First-principles data

alpha-quartz silicon dioxide, point defect Ag$_\text{i}$, charge 0, spin 1/2, about C2 symmetry, nucleus: O with 2 Si at 1.60 to 1.63 Å, 3.68 Å from the atom with the most spin, mean of 2 alike
functional: DFT-HSE06
remark: this charge is never the stable one
site-projected net spin of p character (PAW sphere): 0.005 electrons